Q: What does DFT (r2SCAN) give for monoclinic Sc₄La₂As₂S (#8) (-1.6% biaxial strain parallel to (001))?
A: The maximum first-shell bond length around scandium is 3.070 Å and the ε_zz (z normal to the (001) plane) is 1.445 %.

Task: estimate the MACE-MPA-0 (machine-learned potential) result for tetragonal Ni-Co-Al compound NiCo₆Al (#123).
Answer: formation enthalpy -0.10 eV/atom

Q: What does MVS give for tetragonal ScIrFeB₂ (scandium iridium iron boride) (#119)?
A: The calculated bandgap is 0.00 eV.

Task: estimate the hybrid DFT (HSE06) result for monoclinic ScInGe₂O₇ (#12) (C2 atomic arrangement with 67% mixed pairs).
Answer: calculated bandgap 4.81 eV

Task: estimate the HISS result for tetragonal Ag-Cu-Al compound Ag₂CuAl (#123) (at the lattice parameters of Ni₂CuAl).
Answer: elastic modulus C44 229.7 GPa

Task: estimate the DFT (r2SCAN) result for In5GaAlP7 (R3m) (-1.2% biaxial strain in the (0001) plane).
Answer: calculated bandgap 1.10 eV

Q: What does DFT (LDA) give for SrTiF6 (R-3m)?
A: The elastic modulus C13 is 50.39 GPa, the elastic modulus C33 is 191.2 GPa, the elastic modulus C44 is 28.43 GPa, the Poisson's ratio (Voigt–Reuss–Hill average) is 0.325, the polycrystalline longitudinal sound velocity is 5.789 km s⁻¹ and the polycrystalline transverse sound velocity is 2.949 km s⁻¹.

Task: estimate the hybrid DFT (HSE06) result for monoclinic C₅FeS₅ (#15) (at 4 GPa).
Answer: calculated smallest valence-to-conduction band gap at the same k-point 2.373 eV and directionally averaged hole effective mass (harmonic mean) 1.278 m_0